Simulation summary

[r2SCAN on HSE06 geometries] monoclinic hafnium oxide (P2₁/c), complex formed by an Y-for-Hf substitution and a Zr-for-Hf substitution, charge 0, spin 1/2, about C1 symmetry, nucleus: Hf with 7 O at 2.05 to 2.18 Å, 2.16 Å from the atom with the most spin: net unpaired spin inside the atomic Voronoi polyhedron = -0.015 electrons
[PBEsol on HSE06 geometries] 4H-silicon carbide (P6₃mc), complex formed by a F-for-C substitution and a vanadium-for-Si substitution, 4H polytype, charge +3, spin 1/2, on the quasi-cubic site of C and the quasi-cubic site of Si, about C1 symmetry, nucleus: V with 4 C at 1.89 to 2.18 Å and 3 Si at 2.56 to 2.62 Å, part of the defect and with the most spin: net unpaired spin inside the atomic Voronoi polyhedron = 0.823 electrons
[r2SCAN+rVV10//rev-vdW-DF2] loss of one O atom from adsorbed N₂O to the Mo(110) surface, leaving N₂* and O*, at a CH₂CHCHCH₂ precoverage of 1.8 per nm², 1.12 nm² cell (remark: not checked against measurements; the layer rearranges into a higher form than its reference, and a lower one may exist; an adsorbed state may be short-lived; it may split as it lands; the layer has a lower arrangement that the search missed): reaction energy relative to isolated adsorbed species, without coadsorbate interactions = -3.68 eV
[r2SCAN with a full core hole] a-In-Zn-O (cation ratio In:Zn = 1:2), mean spectrum of 8 random O atoms, defect-free, quenched sample 6, 1 eV broadening, energy scale calibrated to ZnO's measured peak (remark: not checked against measurements; a learned potential made the glass): O K-edge XANES peak height (absolute cross section, peak 1 of 2) = 0.90 Mb, maximum cross-section σ_max of O K-edge absorption peak 2 of 2 = 0.81 Mb
[r2SCAN+rVV10] (101)-oriented alpha-cristobalite SiO₂ with 4.9 Q3 Si-OH surface sites per nm², band of the O-H stretch of OH bonded to Hf and Si (one mode per cell) at the reacting site after the step La-O-H* + HfCl4 → La-O-HfCl3* + HCl (earlier: LaCp3 binds at O-H and loses Cp as CpH, then H2O replaces the grafted group's Cp with OH, releasing CpH (twice)), 1.6 nm² cell (remark: the product may have lower forms): average interatomic distance in the bonds that stretch = 0.972 Å, Cartesian interatomic force constant along the bond = 45.4 eV/Å²
[HSE] W on Ga's site with added H near the interface of amorphous Al2O3 on β-Ga2O3(-201), 0.3 Å into the β-Ga2O3 from interface 1 (remark: one site in one model; this method missed its lab check): 183W isotropic hyperfine interaction at the main spin-bearing atom, charge state 0 = -111.0 MHz
[GGA-PBEsol] grain boundary diffusion of Zr along the Σ3(111)[11̄0] symmetric tilt boundary of fcc Al (remark: the same calculation in r2SCAN missed its lab check): energy barrier for migration along [11̄0] of the pair formed by Zr on an Al site and an Al vacancy = 1.35 eV, energy barrier for migration along [112̄] of the pair formed by Zr on an Al site and an Al vacancy = 1.35 eV
[r²SCAN] amorphous multicomponent oxide with In, Ga and Zn cations in a mole ratio of 2:3:1, H atom (neighbours Ga at 1.71 Å (which has 4 O), In at 2.01 Å (5 O); nearest O at 2.48 and 2.51 Å) at an O vacancy holding one H (charge -1; as H on metal; the missing O was bonded to 1 In and 2 Ga; nearest metals In at 1.8 Å, Ga at 1.8 Å, Ga at 2.4 Å, Zn at 2.8 Å and In at 2.9 Å) (remark: such values missed their lab check, which had only other elements; a learned potential made the glass; metals trap two of the electrons, and in HSE06 such forms are almost never as stable as charge +1): quadrupolar coupling C_Q(²H) = 0.041 MHz, quadrupolar asymmetry parameter η_Q = 0.82
[r2SCAN+rVV10] amorphous Zn2SiO4, reaction Si-O + CH3OH → Si-OCH3 + H-O of one molecule with one Si-O bond, at one 1.58 Å bond picked for a low transition state, with the attacked Si bonded to 4 O, and the leaving O to 1 Si and 1 Zn at an angle of 136° to the bond, at the transition state (remark: a learned potential made the glass; other bonds change too; the attacked bond doesn't fully break; a higher saddle may lie on the way): distance between the attacked Si and the leaving O = 1.72 Å, Si–O_mol distance at the attacked Si = 2.31 Å, distance between the O of the molecule and the transferred H = 1.74 Å, distance between the leaving O and the transferred H = 0.99 Å
[GGA-PBEsol] ZrSi2 (Cmcm), randomly placed Zr atoms on Si sites, 11.8 per 100 lattice sites, or 18% of the Si sites (remark: the lattice partly rebuilt itself on relaxing; a cell changed shape, which a film might not allow): density = 5.37 g/cm^3, volume change relative to the perfect crystal with the same number of lattice sites (uncertainty at least 0.5 percentage points) = 7.2 %
[HSE] wurtzite gallium nitride, Pd-for-Ga substitution, charge -1, spin 1, about Cs symmetry, nucleus: Ga with 4 N at 1.91 to 1.95 Å, 3.19 Å from the atom with the most spin (remark: the isotropic part lacks core polarization): isotropic hf interaction constant a of ⁶⁹Ga = -10.5 MHz, b(⁶⁹Ga) (axial hf term, A∥ = a + 2b) = 0.89 MHz
[rev-vdW-DF2] otherwise H-covered Si(110), band of the Si-H stretch of SiH bonded to three Si (4 modes per cell) beside the reacting site before the step GaCl3(g) → GaCl2* + Cl* (at two bonded surface atoms (bare Si and bare Si)), 1.3 nm² cell: intensity-weighted harmonic frequency ΣI_iω_i/ΣI_i = 2068 cm-1
[r²SCAN] zincblende gallium arsenide (F4̄3m), Ag-for-Ga substitution, in its lowest form at each charge: (1−/2−) thermodynamic transition level above the valence band edge = 0.45 eV, rate of change with pressure of E_T − E_V for the (-1/-2) level = 10 meV/GPa, linear pressure coefficient of E_CBM − ε(-1/-2) = 101 meV/GPa; vs experimental value: GaAs (F-43m): defect level above the valence band 0.238 eV (for Ag, acceptor, second of two levels)
[PBEsol on rescaled r2SCAN geometries] Au (Fm-3m), free-standing 0.71 nm thick (111) film, 3 atomic layers, with 6.8 F atoms/nm² adsorbed in an ordered layer on the top face, 300 K, current along [1-21] (remark: not checked against measurements): ballistic conductance per unit width at E − E_F = -0.2 eV = 6.59 G₀/nm, ballistic conductance per unit width at E − E_F = -0.1 eV = 6.72 G₀/nm, ballistic conductance per unit width at E − E_F = +0.1 eV = 6.80 G₀/nm, ballistic conductance per unit width at E − E_F = +0.2 eV = 6.84 G₀/nm
[GGA-PBEsol] isolated O adatom on Pt(100) (remark: not checked against measurements): E_ads (vs. isolated atom, negative = bound) = -4.829 eV
[HSE06 on r2SCAN geometries] amorphous Ga₂O₃, Ga atom (bonded to 5 O; to 4 O without the defect; 3.55 Å from the defect) at an O vacancy with one H 2.9 Å away (charge -1; as H on metal; the missing O was bonded to 3 Ga; the metals nearest to the vacant site are Ga at 1.3 Å, Ga at 1.6 Å, Ga at 2.6 Å, Ga at 3.5 Å and Ga at 3.5 Å) (remark: such values missed their lab check; a learned potential made the glass; metals trap two of the electrons): quadrupole interaction constant C_Q of the ⁷¹Ga nucleus = 32.5 MHz